Computed values

unimolecular rate theory on r²SCAN-D4//PBE0-D3(BJ) predicts that gaseous MoO2Cl (10 Pa in 100 Pa of N2) (remark: the same calculation in ωB97M-V missed its lab check on main-group rates) has a log k upper limit (base 10, k in s⁻¹) for total one-step unimolecular decomposition at 100 °C of -49.2, a log k upper limit (base 10, k in s⁻¹) for total one-step unimolecular decomposition at 200 °C of -36.1, a log k upper limit (base 10, k in s⁻¹) for total one-step unimolecular decomposition at 300 °C of -27.7 and a log k upper limit (base 10, k in s⁻¹) for total one-step unimolecular decomposition at 400 °C of -21.8.

unimolecular rate theory on ωB97M(2)//PBE0-D3(BJ) predicts that gaseous MoOCl4 (10 Pa diluted in 100 Pa N2) (remark: the same calculation in ωB97M-V missed its lab check on main-group rates) has a log k upper limit (base 10, k in s⁻¹) for total one-step unimolecular decomposition at 100 °C of -11.0, a log k upper limit (base 10, k in s⁻¹) for total one-step unimolecular decomposition at 200 °C of -5.7, a log k upper limit (base 10, k in s⁻¹) for total one-step unimolecular decomposition at 300 °C of -2.4, a log k upper limit (base 10, k in s⁻¹) for total one-step unimolecular decomposition at 400 °C of -0.2 and a temperature where the upper bound to the summed rate of one-step unimolecular decomposition pathways equals 0.01 s⁻¹ of 315 °C.

unimolecular rate theory on r²SCAN-D4//PBE0-D3(BJ) predicts that gaseous SiF3N(CH3)2 (10 Pa diluted in 100 Pa N2) (remark: the same calculation in ωB97M-V missed its lab check on main-group rates) has a log k upper limit (base 10, k in s⁻¹) for total one-step unimolecular decomposition at 100 °C of -27.4, a log k upper limit (base 10, k in s⁻¹) for total one-step unimolecular decomposition at 200 °C of -17.5, a log k upper limit (base 10, k in s⁻¹) for total one-step unimolecular decomposition at 300 °C of -11.0, a log k upper limit (base 10, k in s⁻¹) for total one-step unimolecular decomposition at 400 °C of -6.5 and a temperature where the upper bound to the summed rate of one-step unimolecular decomposition pathways equals 0.01 s⁻¹ of 540 °C.

unimolecular rate theory on r²SCAN-D4//PBE0-D3(BJ) predicts that gaseous WOF (10 Pa diluted in 100 Pa N2) (remark: the same calculation in ωB97M-V missed its lab check on main-group rates; spin-orbit coupling is treated only roughly; a ground state's spin is unsure) has a log k upper limit (base 10, k in s⁻¹) for total one-step unimolecular decomposition at 100 °C of -75.6, a log k upper limit (base 10, k in s⁻¹) for total one-step unimolecular decomposition at 200 °C of -57.6, a log k upper limit (base 10, k in s⁻¹) for total one-step unimolecular decomposition at 300 °C of -45.8 and a log k upper limit (base 10, k in s⁻¹) for total one-step unimolecular decomposition at 400 °C of -37.6.

unimolecular rate theory on r²SCAN-D4//PBE0-D3(BJ) predicts that gaseous Ni(Me-amd)2 (10 Pa in 100 Pa of N2, Me-amd: N,N'-dimethylacetamidinate) (remark: the same calculation in ωB97M-V missed its lab check on main-group rates; the fastest channel needs a change of spin, so may be far slower) has a log k upper limit (base 10, k in s⁻¹) for total one-step unimolecular decomposition at 100 °C of -13.4, a log k upper limit (base 10, k in s⁻¹) for total one-step unimolecular decomposition at 200 °C of -7.5, a log k upper limit (base 10, k in s⁻¹) for total one-step unimolecular decomposition at 300 °C of -3.5, a log k upper limit (base 10, k in s⁻¹) for total one-step unimolecular decomposition at 400 °C of -0.3 and a temperature where the upper bound to the summed rate of one-step unimolecular decomposition pathways equals 0.01 s⁻¹ of 345 °C.

unimolecular rate theory on ωB97M(2)//PBE0-D3(BJ) predicts that gaseous Co(CO)4 (10 Pa diluted in 100 Pa N2) (remark: the same calculation in ωB97M-V missed its lab check on main-group rates; far from the other functionals; a ground state's spin is unsure) has a log k upper limit (base 10, k in s⁻¹) for total one-step unimolecular decomposition at 100 °C of -10.6, a log k upper limit (base 10, k in s⁻¹) for total one-step unimolecular decomposition at 200 °C of -4.2, a log k upper limit (base 10, k in s⁻¹) for total one-step unimolecular decomposition at 300 °C of -0.1, a log k upper limit (base 10, k in s⁻¹) for total one-step unimolecular decomposition at 400 °C of 2.8 and a temperature where the upper bound to the summed rate of one-step unimolecular decomposition pathways equals 0.01 s⁻¹ of 250 °C.

unimolecular rate theory on ωB97M(2)//PBE0-D3(BJ) gives gaseous BH2N(C(CH3)(NCH3))(CH3) (10 Pa diluted in 100 Pa N2) (remark: the same calculation in ωB97M-V missed its lab check on main-group rates; faster routes may be missing) a log k upper limit (base 10, k in s⁻¹) for total one-step unimolecular decomposition at 100 °C of -19.0, a log k upper limit (base 10, k in s⁻¹) for total one-step unimolecular decomposition at 200 °C of -11.2, a log k upper limit (base 10, k in s⁻¹) for total one-step unimolecular decomposition at 300 °C of -6.1, a log k upper limit (base 10, k in s⁻¹) for total one-step unimolecular decomposition at 400 °C of -2.5 and a temperature where the upper bound to the summed rate of one-step unimolecular decomposition pathways equals 0.01 s⁻¹ of 415 °C.

unimolecular rate theory on PBE0-D3(BJ) gives gaseous MoO2Br2 (10 Pa diluted in 100 Pa N2) (remark: the same calculation in ωB97M-V missed its lab check on main-group rates) a log k upper limit (base 10, k in s⁻¹) for total one-step unimolecular decomposition at 100 °C of -32.3, a log k upper limit (base 10, k in s⁻¹) for total one-step unimolecular decomposition at 200 °C of -22.4, a log k upper limit (base 10, k in s⁻¹) for total one-step unimolecular decomposition at 300 °C of -16.1 and a log k upper limit (base 10, k in s⁻¹) for total one-step unimolecular decomposition at 400 °C of -11.7.

unimolecular rate theory on CCSD(T)//PBE0-D3(BJ) gives gaseous Al(acac)Cl2 (10 Pa in 100 Pa of N2, acac: acetylacetonate) (remark: the same calculation in ωB97M-V missed its lab check on main-group rates; faster routes may be missing) a log k upper limit (base 10, k in s⁻¹) for total one-step unimolecular decomposition at 100 °C of -29.5, a log k upper limit (base 10, k in s⁻¹) for total one-step unimolecular decomposition at 200 °C of -18.8, a log k upper limit (base 10, k in s⁻¹) for total one-step unimolecular decomposition at 300 °C of -12.7, a log k upper limit (base 10, k in s⁻¹) for total one-step unimolecular decomposition at 400 °C of -8.7 and a temperature where the upper bound to the summed rate of one-step unimolecular decomposition pathways equals 0.01 s⁻¹ of 670 °C.

unimolecular rate theory on ωB97M-V//PBE0-D3(BJ) gives gaseous AlH3(N(CH3)3) (10 Pa diluted in 100 Pa N2) (remark: this method missed its lab check on main-group rates) a log k upper limit (base 10, k in s⁻¹) for total one-step unimolecular decomposition at 100 °C of -1.3, a log k upper limit (base 10, k in s⁻¹) for total one-step unimolecular decomposition at 200 °C of 2.3, a log k upper limit (base 10, k in s⁻¹) for total one-step unimolecular decomposition at 300 °C of 4.2, a log k upper limit (base 10, k in s⁻¹) for total one-step unimolecular decomposition at 400 °C of 5.3 and a temperature where the upper bound to the summed rate of one-step unimolecular decomposition pathways equals 0.01 s⁻¹ of 85 °C.

unimolecular rate theory on ωB97M(2)//PBE0-D3(BJ) predicts that gaseous Ru(PF3)5 (10 Pa in 100 Pa of N2) (remark: the same calculation in ωB97M-V missed its lab check on main-group rates) has a log k upper limit (base 10, k in s⁻¹) for total one-step unimolecular decomposition at 100 °C of -7.1, a log k upper limit (base 10, k in s⁻¹) for total one-step unimolecular decomposition at 200 °C of -1.5, a log k upper limit (base 10, k in s⁻¹) for total one-step unimolecular decomposition at 300 °C of 2.2, a log k upper limit (base 10, k in s⁻¹) for total one-step unimolecular decomposition at 400 °C of 4.8 and a temperature where the upper bound to the summed rate of one-step unimolecular decomposition pathways equals 0.01 s⁻¹ of 190 °C.

unimolecular rate theory on PBE0-D3(BJ) predicts that gaseous Cu(hfac)(cod) (10 Pa in 100 Pa of N2, cod: 1,5-cyclooctadiene, hfac: hexafluoroacetylacetonate) (remark: the same calculation in ωB97M-V missed its lab check on main-group rates; faster routes may be missing) has a log k upper limit (base 10, k in s⁻¹) for total one-step unimolecular decomposition at 100 °C of -6.2, a log k upper limit (base 10, k in s⁻¹) for total one-step unimolecular decomposition at 200 °C of -0.7, a log k upper limit (base 10, k in s⁻¹) for total one-step unimolecular decomposition at 300 °C of 2.9, a log k upper limit (base 10, k in s⁻¹) for total one-step unimolecular decomposition at 400 °C of 5.3 and a temperature where the upper bound to the summed rate of one-step unimolecular decomposition pathways equals 0.01 s⁻¹ of 170 °C.

unimolecular rate theory on r²SCAN-D4//PBE0-D3(BJ) predicts that gaseous Ni(CH2CHCH2)Cp (10 Pa diluted in 100 Pa N2) (remark: the same calculation in ωB97M-V missed its lab check on main-group rates; the fastest channel needs a change of spin, so may be far slower) has a log k upper limit (base 10, k in s⁻¹) for total one-step unimolecular decomposition at 100 °C of -21.0, a log k upper limit (base 10, k in s⁻¹) for total one-step unimolecular decomposition at 200 °C of -12.4, a log k upper limit (base 10, k in s⁻¹) for total one-step unimolecular decomposition at 300 °C of -6.8, a log k upper limit (base 10, k in s⁻¹) for total one-step unimolecular decomposition at 400 °C of -2.9 and a temperature where the upper bound to the summed rate of one-step unimolecular decomposition pathways equals 0.01 s⁻¹ of 430 °C.

unimolecular rate theory on PBE0-D3(BJ) gives gaseous RhI3 (10 Pa in 100 Pa of N2) (remark: the same calculation in ωB97M-V missed its lab check on main-group rates; the fastest channel needs a change of spin, so may be far slower; a ground state's spin is unsure) a log k upper limit (base 10, k in s⁻¹) for total one-step unimolecular decomposition at 100 °C of -9.6, a log k upper limit (base 10, k in s⁻¹) for total one-step unimolecular decomposition at 200 °C of -5.2, a log k upper limit (base 10, k in s⁻¹) for total one-step unimolecular decomposition at 300 °C of -2.5, a log k upper limit (base 10, k in s⁻¹) for total one-step unimolecular decomposition at 400 °C of -0.7 and a temperature where the upper bound to the summed rate of one-step unimolecular decomposition pathways equals 0.01 s⁻¹ of 325 °C.

unimolecular rate theory on ωB97M-V//PBE0-D3(BJ) gives gaseous Ir(hfac)(CO)2 (10 Pa in 100 Pa of N2, hfac: hexafluoroacetylacetonate) (remark: this method missed its lab check on main-group rates) a log k upper limit (base 10, k in s⁻¹) for total one-step unimolecular decomposition at 100 °C of -20.0, a log k upper limit (base 10, k in s⁻¹) for total one-step unimolecular decomposition at 200 °C of -11.9, a log k upper limit (base 10, k in s⁻¹) for total one-step unimolecular decomposition at 300 °C of -6.6, a log k upper limit (base 10, k in s⁻¹) for total one-step unimolecular decomposition at 400 °C of -2.9 and a temperature where the upper bound to the summed rate of one-step unimolecular decomposition pathways equals 0.01 s⁻¹ of 430 °C.

unimolecular rate theory on r²SCAN-D4//PBE0-D3(BJ) gives gaseous NbH3Cp2 (10 Pa diluted in 100 Pa N2) (remark: the same calculation in ωB97M-V missed its lab check on main-group rates; the fastest channel needs a change of spin, so may be far slower) a log k upper limit (base 10, k in s⁻¹) for total one-step unimolecular decomposition at 100 °C of 4.5, a log k upper limit (base 10, k in s⁻¹) for total one-step unimolecular decomposition at 200 °C of 5.9, a log k upper limit (base 10, k in s⁻¹) for total one-step unimolecular decomposition at 300 °C of 6.5 and a log k upper limit (base 10, k in s⁻¹) for total one-step unimolecular decomposition at 400 °C of 6.7.

unimolecular rate theory on PBE0-D3(BJ) gives gaseous CH3NCO (10 Pa diluted in 100 Pa N2) (remark: the same calculation in ωB97M-V missed its lab check on main-group rates; faster routes may be missing; the fastest channel needs a change of spin, so may be far slower) a log k upper limit (base 10, k in s⁻¹) for total one-step unimolecular decomposition at 100 °C of -30.2, a log k upper limit (base 10, k in s⁻¹) for total one-step unimolecular decomposition at 200 °C of -20.5, a log k upper limit (base 10, k in s⁻¹) for total one-step unimolecular decomposition at 300 °C of -14.3, a log k upper limit (base 10, k in s⁻¹) for total one-step unimolecular decomposition at 400 °C of -10.1 and a temperature where the upper bound to the summed rate of one-step unimolecular decomposition pathways equals 0.01 s⁻¹ of 750 °C.

unimolecular rate theory on ωB97M-V//PBE0-D3(BJ) gives gaseous CoCp2 (10 Pa diluted in 100 Pa N2) (remark: this method missed its lab check on main-group rates; unsure, as CCSD(T) disagrees; a ground state's spin is unsure) a log k upper limit (base 10, k in s⁻¹) for total one-step unimolecular decomposition at 100 °C of -28.5, a log k upper limit (base 10, k in s⁻¹) for total one-step unimolecular decomposition at 200 °C of -18.3, a log k upper limit (base 10, k in s⁻¹) for total one-step unimolecular decomposition at 300 °C of -11.6, a log k upper limit (base 10, k in s⁻¹) for total one-step unimolecular decomposition at 400 °C of -6.9 and a temperature where the upper bound to the summed rate of one-step unimolecular decomposition pathways equals 0.01 s⁻¹ of 550 °C.

unimolecular rate theory on ωB97M(2)//PBE0-D3(BJ) gives gaseous WCl5 (10 Pa diluted in 100 Pa N2) (remark: the same calculation in ωB97M-V missed its lab check on main-group rates; spin-orbit coupling is treated only roughly) a log k upper limit (base 10, k in s⁻¹) for total one-step unimolecular decomposition at 100 °C of -20.8, a log k upper limit (base 10, k in s⁻¹) for total one-step unimolecular decomposition at 200 °C of -12.9, a log k upper limit (base 10, k in s⁻¹) for total one-step unimolecular decomposition at 300 °C of -7.9, a log k upper limit (base 10, k in s⁻¹) for total one-step unimolecular decomposition at 400 °C of -4.4 and a temperature where the upper bound to the summed rate of one-step unimolecular decomposition pathways equals 0.01 s⁻¹ of 500 °C.

unimolecular rate theory on PBE0-D3(BJ) gives gaseous NbCl4 (10 Pa diluted in 100 Pa N2) (remark: the same calculation in ωB97M-V missed its lab check on main-group rates) a log k upper limit (base 10, k in s⁻¹) for total one-step unimolecular decomposition at 100 °C of -39.1, a log k upper limit (base 10, k in s⁻¹) for total one-step unimolecular decomposition at 200 °C of -27.4, a log k upper limit (base 10, k in s⁻¹) for total one-step unimolecular decomposition at 300 °C of -19.9 and a log k upper limit (base 10, k in s⁻¹) for total one-step unimolecular decomposition at 400 °C of -14.9.

unimolecular rate theory on ωB97M-V//PBE0-D3(BJ) predicts that gaseous CH2CHCHCHCCH (10 Pa diluted in 100 Pa N2) (remark: this method missed its lab check on main-group rates; faster routes may be missing) has a log k upper limit (base 10, k in s⁻¹) for total one-step unimolecular decomposition at 100 °C of -38.1, a log k upper limit (base 10, k in s⁻¹) for total one-step unimolecular decomposition at 200 °C of -26.4, a log k upper limit (base 10, k in s⁻¹) for total one-step unimolecular decomposition at 300 °C of -18.8, a log k upper limit (base 10, k in s⁻¹) for total one-step unimolecular decomposition at 400 °C of -13.4 and a temperature where the upper bound to the summed rate of one-step unimolecular decomposition pathways equals 0.01 s⁻¹ of 795 °C.

unimolecular rate theory on ωB97M(2)//PBE0-D3(BJ) predicts that gaseous TiI4 (10 Pa diluted in 100 Pa N2) (remark: the same calculation in ωB97M-V missed its lab check on main-group rates) has a log k upper limit (base 10, k in s⁻¹) for total one-step unimolecular decomposition at 100 °C of -20.0, a log k upper limit (base 10, k in s⁻¹) for total one-step unimolecular decomposition at 200 °C of -12.8, a log k upper limit (base 10, k in s⁻¹) for total one-step unimolecular decomposition at 300 °C of -8.3, a log k upper limit (base 10, k in s⁻¹) for total one-step unimolecular decomposition at 400 °C of -5.2 and a temperature where the upper bound to the summed rate of one-step unimolecular decomposition pathways equals 0.01 s⁻¹ of 560 °C.

unimolecular rate theory on r²SCAN-D4//PBE0-D3(BJ) gives gaseous CHCCHCO (10 Pa in 100 Pa of N2) (remark: the same calculation in ωB97M-V missed its lab check on main-group rates; faster routes may be missing; the fastest channel needs a change of spin, so may be far slower) a log k upper limit (base 10, k in s⁻¹) for total one-step unimolecular decomposition at 100 °C of -14.2, a log k upper limit (base 10, k in s⁻¹) for total one-step unimolecular decomposition at 200 °C of -8.2, a log k upper limit (base 10, k in s⁻¹) for total one-step unimolecular decomposition at 300 °C of -4.5, a log k upper limit (base 10, k in s⁻¹) for total one-step unimolecular decomposition at 400 °C of -1.9 and a temperature where the upper bound to the summed rate of one-step unimolecular decomposition pathways equals 0.01 s⁻¹ of 395 °C.

unimolecular rate theory on PBE0-D3(BJ) predicts that gaseous Pt(MeCp)(CH3)3 (10 Pa diluted in 100 Pa N2) (remark: the same calculation in ωB97M-V missed its lab check on main-group rates; faster routes may be missing) has a log k upper limit (base 10, k in s⁻¹) for total one-step unimolecular decomposition at 100 °C of -10.7, a log k upper limit (base 10, k in s⁻¹) for total one-step unimolecular decomposition at 200 °C of -4.4, a log k upper limit (base 10, k in s⁻¹) for total one-step unimolecular decomposition at 300 °C of -0.4, a log k upper limit (base 10, k in s⁻¹) for total one-step unimolecular decomposition at 400 °C of 2.5 and a temperature where the upper bound to the summed rate of one-step unimolecular decomposition pathways equals 0.01 s⁻¹ of 255 °C.